{"formula": "NbMoSeTe3", "sg": "P3m1, trigonal", "case": "+3% (0001) biaxial strain, out-of-plane dimension fixed", "xc": "rVV10", "lowest q = 0 optical phonon frequency ν_opt (minus sign if imaginary) [cm^-1]": 17.42}
{"formula": "Zn2PbO4", "sg": "Fd-3m", "xc": "SevenNet-0 (machine-learned potential)", "lowest q = 0 optical phonon frequency ν_opt (minus sign if imaginary) [cm^-1]": 91.40}
{"formula": "Ni2CuAl", "sg": "P4/mmm, tetragonal", "xc": "r2SCAN", "lowest q = 0 optical phonon frequency ν_opt (minus sign if imaginary) [cm^-1]": 184.7}
{"formula": "K2CdGeS4", "sg": "I-4, tetragonal", "xc": "SevenNet-0+D3(BJ) (machine-learned potential)", "lowest q = 0 optical phonon frequency ν_opt (minus sign if imaginary) [cm^-1]": 52.68}
{"formula": "ZrNi2P2", "sg": "I4/mmm, tetragonal", "case": "+1% (100) biaxial strain, out-of-plane dimension fixed", "xc": "r2SCAN", "lowest q = 0 optical phonon frequency ν_opt (minus sign if imaginary) [cm^-1]": 140.6}
{"formula": "Zr3InN", "sg": "Pm-3m, cubic", "xc": "vdW-DF-cx", "lowest q = 0 optical phonon frequency ν_opt (minus sign if imaginary) [cm^-1]": 134.6}
{"formula": "SrNiSi", "sg": "P4/nmm, tetragonal", "xc": "HISS", "lowest q = 0 optical phonon frequency ν_opt (minus sign if imaginary) [cm^-1]": 60.09}
{"formula": "ScW5", "sg": "Cmmm, orthorhombic", "xc": "r2SCAN", "lowest q = 0 optical phonon frequency ν_opt (minus sign if imaginary) [cm^-1]": 143.8}
{"formula": "Pd3Si2", "sg": "R-3m, rhombohedral", "xc": "r2SCAN", "lowest q = 0 optical phonon frequency ν_opt (minus sign if imaginary) [cm^-1]": 60.46}
{"formula": "In3AlN2As2", "sg": "R3m", "xc": "PBEsol", "lowest q = 0 optical phonon frequency ν_opt (minus sign if imaginary) [cm^-1]": 39.26}
{"formula": "Na2AgCl3", "sg": "Immm, orthorhombic", "case": "+2% equibiaxial strain in (001)", "xc": "PBEsol+D3(BJ)", "lowest q = 0 optical phonon frequency ν_opt (minus sign if imaginary) [cm^-1]": 50.66}
{"formula": "cubic aluminium phosphide", "case": "+3% equibiaxial strain in (111)", "experiment": "unstrained AlP (F-43m): thermal conductivity 0.9 W/(cm K) (300 K); unstrained AlP (cubic, F-43m): thermal conductivity 92 W/(m K); unstrained AlP (sphalerite, F-43m): electronic permittivity 7.5 (derived from refractive index measurements)", "xc": "PBEsol", "lowest q = 0 optical phonon frequency ν_opt (minus sign if imaginary) [cm^-1]": 405.6, "one-third of the trace of the high-frequency dielectric tensor": 8.443, "κl,avg (300 K) [W m⁻¹ K⁻¹]": 73.94, "κL (⊥ c, 300 K) [W m⁻¹ K⁻¹]": 72.23, "c-axis lattice thermal conductivity at 300 K [W m⁻¹ K⁻¹]": 77.35, "average κL at 300 K (isotopically pure) [W m⁻¹ K⁻¹]": 73.94}